First-principles data

We ran DFT (PBEsol) on tetragonal DyAsO4 (space group I41/amd) and found that its magnetic moment is 0.8 μB/atom.
When rhombohedral InGa4As2Sb3 (space group R3m) is calculated with rMS-RPBEl (remark: doubtful: it includes the strain energy of another functional's geometry), the E_form is -0.2 eV per atom.
We ran HSE06 hybrid DFT on a two-dimensional crystal of triclinic NiTa2F12 (space group P-1) (2 ML) and found that its magnetic moment is 0.1 μB/atom.
When orthorhombic Sc6Ru5Co(001) (space group Immm) (13.4 Å thick layer) is calculated with HISS, the E_vac − E_F is 4.2 eV.
We ran r2SCAN+rVV10 on the (001) surface of BiMnO3 (space group Pnma) (5.4 Å film) and found that its EA is 3.8 eV.
When monoclinic Zn3Mo2O9 (space group P21/m) is calculated with HSE06 hybrid DFT, the theoretical max. energy gap near E_F is 4.496 eV and the theoretical energy gap between occupied and unoccupied states is 4.496 eV.
When a (001) surface slab of ordered Ta0.8Nb0.2C (approximately 9 Å thick, with Hf on the outermost Ta sites) is calculated with HISS, the density of electronic states g(E) within roughly 0.2 eV on either side of the Fermi level is 0.157 states/eV per atom.
We ran r2SCAN+rVV10 on nickel at the aluminum position in rhombohedral Al6Ge5 (space group R-3c) (substitution level 1/24) and found that its theoretical max. energy gap near E_F is 0.221 eV and its theoretical energy gap between occupied and unoccupied states is 0.000 eV.
When sulfur at the oxygen position in tetragonal IrO2 (space group P42/mnm) (substitution level 1/16) is calculated with DFT (PBEsol), the density of electronic states g(E) within roughly 0.4 eV on either side of the Fermi level is 0.458 states/eV per atom.
When triclinic Au2GeBi2(010) (space group P-1) (18.0 Å thick layer) is calculated with vdW-DF3-opt1, the E_vac − E_F is 4.3 eV.
When the (010) surface of Mo2N3 (space group Cm) (12.8 Å film) is calculated with DFT (PBEsol) (remark: doubtful), the E_vac − E_F is 4.2 eV.
When triclinic BeSn2ZnTe4 (space group P-1) is calculated with DFT (PBEsol), the density of electronic states g(E) within roughly 0.4 eV on either side of the Fermi level is 0.279 states/eV per atom.
We ran HISS on a two-dimensional crystal of HfSeHBr (remark: doubtful) and found that its ionization potential is 7.1 eV.
We ran HSE06 hybrid DFT on CsRb2MgBr5 (space group Immm) and found that its theoretical band gap is 4.9 eV.
When tetragonal CaCo4As2(100) (space group P42/mnm) (14.4 Å thick layer) is calculated with HSE06 hybrid DFT, the theoretical band gap is 0.0 eV.
When germanium at the silicon position (site 5 of 5) in 15R-SiC (space group R3m) (substitution level 1/35) is calculated with DFT (PBEsol) (remark: doubtful: the cell isn't fully relaxed), the theoretical max. energy gap near E_F is 1.875 eV and the theoretical energy gap between occupied and unoccupied states is 1.875 eV. Measurements on undoped SiC (15R, R3m) find a band gap of 3.0 eV (indirect).
When a sheet of UO2Br (space group Cmcm) (1 layer) is calculated with TASK, the theoretical band gap is 0.2 eV.
When rhombohedral FrKCl2(11-20) (space group R-3m) (7.0 Å thick layer) is calculated with r2SCAN meta-GGA, the surface energy γ is 0.2 J/m^2.
We ran r2SCAN+SOC on the neutral carbon self-interstitial in hexagonal Zr4InC2S (space group P-6m2) (32-atom simulation cell, with respect to the elemental phases) and found that its energy of formation is 2.4 eV.
We ran r2SCAN meta-GGA on a neutral missing gallium atom (next to 1 N) in orthorhombic Ga3NAs2 (space group C2221) (24-atom simulation cell, with respect to the elemental phases) and found that its energy of formation is 2.8 eV.
When iron at the nickel position in hexagonal Ni3In (space group P63/mmc) (substitution level 1/18) is calculated with SOGGA, the density of electronic states g(E) within roughly 0.4 eV on either side of the Fermi level is 1.077 states/eV per atom, the DOS spin polarization near E_F is -22.61 %, the total spin moment m_s of the cell is 5.461 μ_B and the largest on-site spin moment is 2.778 μ_B.
When a sheet of TaNiTe2 (space group Pmna) (1 layer) is calculated with rVV10, the E_form is -0.2 eV per atom.
When monoclinic Zr2TiN2(010) (space group C2/m) (9.2 Å thick layer) is calculated with r2SCAN meta-GGA, the density of electronic states g(E) within roughly 0.2 eV on either side of the Fermi level is 0.455 states/eV per atom.
When phosphorus at the arsenic position in rhombohedral Tl3AsS3 (space group R3m) (1-in-4 doping, with +1.6% equibiaxial strain parallel to (0001)) is calculated with DFT (PBEsol), the theoretical max. energy gap near E_F is 0.753 eV and the theoretical energy gap between occupied and unoccupied states is 0.753 eV.